First-principles data

amorphous InGaZnO4 (cooled at 3 K/ps), Ga atom (bonded to 4 O at 1.83 to 1.92 Å), defect-free, quenched sample 7 by HSE06 on r2SCAN geometries (remark: such values missed their lab check; a learned potential made the glass) → ⁷¹Ga NMR quadrupolar coupling parameter C_Q 22.0 MHz